AlSc3O6 (No. 148); r²SCANh; heat of formation: -3.76 eV per atom
TaCuK2S4 (No. 5); r²SCAN+rVV10; heat of formation: -1.24 eV per atom
Zr2CuNaS5 (No. 12); r²SCAN+rVV10; heat of formation: -1.52 eV per atom
NaRbTe3 (No. 36); r²SCAN+rVV10; heat of formation: -0.73 eV per atom
VKRb2F6 (No. 225); r²SCAN+U; heat of formation: -3.17 eV per atom
PdBa2O2Br2 (No. 139); DFT-PBE; heat of formation: -1.84 eV per atom
InFeSr2O5 (No. 46); r²SCAN+U; heat of formation: -2.44 eV per atom
Mo13Ba4O14N7 (No. 123); DFT-r2SCAN; heat of formation: -1.74 eV per atom